According to HSE06 hybrid DFT, interstitial Co in boron carbide (B4C) (space group Cm) has a distance between Co and its nearest neighbor B in the +2 charge state of 2.01 Å, a distance between Co and its nearest neighbor B in the +1 charge state of 2.02 Å, a distance between Co and its nearest neighbor B in the 0 charge state of 1.92 Å and a distance between Co and its nearest neighbor B in the -1 charge state of 1.90 Å.